compound, symmetry, case, functional, remark, result, lab value
CaPb₃Te₄, R3̄m, -, r2SCAN+rVV10, -, net moment 0.00 μB per atom, -
As₂CaMg₂, P3̄m1, -, r2SCAN+rVV10, -, density 3.43 g/cm³; energy above competing phases -112 meV/atom; cohesive energy 3.53 eV/atom, "density = 3.4 g/cm³ (Al2CaSi2 type, X-ray density)"
B₂Ni₅O₁₀Zr, Pnma, -, "r2SCAN+U, averaged at 300 K, over all directions", -, mean hole mass 4.59 mₑ, -
Cu5Ge2Se7, C2, -, HSE06+D3, -, density 5.87 g/cm³, -
BaGaPd₂, Pmmn, -, r2SCAN+rVV10, -, bulk modulus 60 GPa, -
Cu₂GaLa₂(111) slab, Cmmm, -, r2SCAN, -, work function 2.83 eV, -
Al₁₅Mg₈NiO₃₂, R3̄m, -, r2SCAN, -, volume 9.5 Å³ per atom, -
pyrostilpnite Ag₃S₃Sb, -, -, HSE06, -, computed least direct gap 2.21 eV; computed band gap with spin-orbit coupling 2.13 eV, "Ag3S3Sb (pyrargite, R3c): optical gap = 1.93 eV (single crystal, 300 K, absorption edge)"
Ta3AlC2, P63/mmc, interstitial O, r2SCAN, -, binding energy of one added O atom 3.64 eV; volume that one added O atom takes up 2.7 Å³; change of the cell's net moment with one O atom added 0.00 μB, -
Bi₂Se₄Sr, R3̄m, -, r2SCAN+rVV10, -, density 6.60 g/cm³; energy above competing phases 37 meV/atom; cohesive energy 3.51 eV/atom, -
Ir2Si, Pnma, (011) surface, r2SCAN, -, work function 4.97 eV, -
Mg2GaSbN4, Pmn21, -, r2SCAN, -, binding energy of a hydrogen-like donor 35.9 meV; orbital radius of a hydrogen-like donor 22.0 Å; static permittivity that screens a point charge 9.1, -
La₂MgPd₂(301) slab, P4/mbm, -, r2SCAN, -, surface energy 0.98 J/m², -
O₇Sc₂Ti₂, Fd3̄m, -, HSEsol, -, energy of formation -3.46 eV per atom, -
TlBaAg2Te4, Cmcm, no spin, r2SCAN, -, volume 31.3 Å³ per atom, -
AgInS₅Zn₃, P1, Na interstitial defect (Naᵢ), a hydrogen-like model (on r2SCAN's band mass), a hydrogen-like estimate, "defect's donor level, below the conduction-band bottom 0.03 eV; defect's deepest level, from the nearer band edge 0.03 eV", -
V5Ge3B, P63/mcm, (10-10) surface, RPBE, "on (10−10), next to V", energy of H2's fragments side by side in RPBE -1.12 eV, -
Rh₇Si₄Zr₃, C2/m, -, r2SCAN, -, net moment 0.00 μB per atom, -
As₈Ga₃₁ReSb₂₄, Cm, -, r2SCAN+rVV10, -, bulk modulus 60 GPa, -
CaLi₂O₄Si, I4̄2m, -, evGW0 from r2SCAN, -, least direct gap by evGW0 9.46 eV, -
CdMg₂O₃, P3̄m1, -, HSEsol, -, net moment 0.00 μB per atom, -
HgZnS2, R3m, -, r2SCAN, -, electronic permittivity by r2SCAN 7.16, -
Ag₁₁CuF₇₂V₁₂, C2/m, -, r2SCAN, -, computed band gap 0.14 eV, -
SbSc₄Te₃, P6₃/mmc, -, r2SCAN+rVV10, -, mean surface energy of the equilibrium shape 0.905 J/m²; share of the equilibrium shape on its main form of face 42 %; flatness of the equilibrium shape 1; elongation of the equilibrium shape 1.19; sphericity of the equilibrium shape 0.94; formation energy of a 5 nm particle -1.144 eV per atom, -
BCu₃O₅(110) slab, P2₁/c, -, r2SCAN, -, surface energy 0.69 J/m², -
P₄Ti₇, C2/m, -, r2SCAN, -, elongation of the equilibrium shape 1.04; flatness of the equilibrium shape 1.06; share of the equilibrium shape on its main form of face 11 %; mean surface energy of the equilibrium shape 1.92 J/m²; formation energy of a 5 nm particle -1.002 eV per atom; sphericity of the equilibrium shape 0.96, -
BaCN2, R-3m, -, HSE06, -, volume 20.4 Å³ per atom, -
BeO₁₆Zn₁₅, Cm, -, r2SCANh, -, net moment 0.00 μB per atom, -
Co₄Ge₆Mn₃, Cmm2, -, r2SCAN, -, energy of formation -0.08 eV per atom, -
BMgNaO₃, C2/m, -, r2SCAN, -, density 2.97 g/cm³; cohesive energy 5.54 eV/atom, -
HfO₄V, C2/m, -, r2SCAN+U, -, shear modulus 53 GPa; Young's modulus 143 GPa, -
La2MoN3, Immm, (001) surface, r2SCAN, -, adsorption energy of O by r2SCAN -1.01 eV; adsorption energy of N by r2SCAN -0.21 eV; adsorption energy of N less that of O by r2SCAN 0.801 eV, -